DFT results

Within LDA, the (11-20) surface of GaAl3AsSb3 [R3m] (8.6 Å film) is found to have an ionization potential of 4.96 eV. Bi2RuFeO6 [R3] was studied in PBE (remark: not the ground state), where its density of states within about 0.4 eV of the Fermi level equals 0.700 states/eV per atom, its spin polarisation near the Fermi level equals 1.00 % and its largest spin moment on one atom equals 3.453 μB. Within r2SCAN, the (11-20) surface of ScY2AlO6 [P-6m2] (3.5 Å film) is found to have an ionization potential of 6.12 eV. Within LDA, a freestanding sheet of tetragonal SnO (4 layers) is found to have an electron affinity of 4.07 eV. Measurements on SnO (P4/nmm) find an electron affinity of 3.8 eV (printed film about 4 nm thick, UPS). As on the O site (As_O) (site 5 of 7) in orthorhombic La2Ti2O7 [Cmc2_1] (7.14% As) was studied in r2SCAN+rVV10 (remark: doubtful: the moment doesn't fit the electron count, so bands are partly filled on this k-mesh), where its net spin moment of the cell equals 0.500 μB and its largest spin moment on one atom equals 0.168 μB. The (100) facet of Pb6S5Se [C2/m] (12.8 Å film) was studied in PBE, where its mean distance to the nearest neighbour equals 2.777 Å, its distance between the film's outermost nuclei equals 10.92 Å and its shortest distance between two atoms equals 2.742 Å. Within PBEsol, In2Ga4P3As3 [Cm] is found to have a mean electron mass of 0.05 electron masses. N on the O site (N_O) in cubic KTaO3 (4.17% N) was studied in r2SCAN, where its net spin moment of the cell equals 1 μB and its largest spin moment on one atom equals 0.599 μB. Within PBEsol, Mg substituting for Li in LiH [Fm-3m] (1 in 27) (remark: doubtful) is found to have a substitution energy of 1.69 eV. InAl3As2Sb2 [Pm] was studied in LDA, where its hole mass (harmonic mean over directions) equals 0.179 m_e. Within RPBE, the (11-20) facet of CaPbTe2 [R-3m] (9.0 Å film) is found to have an ionization potential of 4.64 eV. Nb2CoCuSn2 [P3m1] was studied in PBEsol, where its volume equals 16.4 Å³ per atom. Within rev-vdW-DF2, Br on the S site (Br_S) (next to 3 Sn) in Sn2PtS4Se2 [P-3m1] (1 in 16) is found to have a lattice constant a of 3.715 Å, a lattice constant c of 17.19 Å, a mean distance from the doped site to its 3 nearest neighbours of 2.884 Å and a change in volume per atom of 2.346 %. The (11-20) facet of KNdTe2 [R-3m] (4.6 Å film) was studied in r2SCAN+D4, where its largest spin moment on one atom equals 2.788 μB. A neutral N vacancy in WMoN2 [P63/mmc] (32-atom cell) was studied in PBEsol, where its density of states within about 0.4 eV of the Fermi level equals 0.398 states/eV per atom. Within MACE-MPA-0 (machine-learned potential), Sc3InGa2N6 [C2/m] is found to have a bulk modulus of 185 GPa.